Calculations on a freestanding HfO2 membrane with (-111) faces and 6 cation layers, derived from the monoclinic P21/c polymorph (with 2 H2O taken up on each face, doped with 1 Ti for Hf per 44 Å² cell, dopants in the second cation layer) with LDA on r2SCAN+rVV10 geometries (remark: the same calculation in r2SCAN+rVV10 missed its lab check) yield a segregation energy, E(Ti at this site) − E(Ti at film center) of -0.025 eV per Ti. With LDA on r2SCAN+rVV10 geometries, we obtain for a free-standing (111) film of 6 cation layers cut from polar orthorhombic (Pca21) Hf0.5Zr0.5O2 (polar axis c, Hf and Zr in alternate planes, with 1 × (OH⁻ added on the positive face and H⁺ added on the negative face), doped with 1 Ti for Hf per 45 Å² cell, dopants in the outermost cation layer at the polarization's negative face) (remark: the same calculation in r2SCAN+rVV10 missed its lab check) a segregation energy, E(Ti at this site) − E(Ti at film center) of -0.257 eV per Ti.